First-principles data

We ran DFT (LDA) on ZnHfO$_{3}$ (space group R$\bar{3}$c) (compare: mixture) and found that its LDA equilibrium volume is 11.41 Å^3/atom and its E$_{f}$ (LDA) is -2.888 eV atom⁻¹.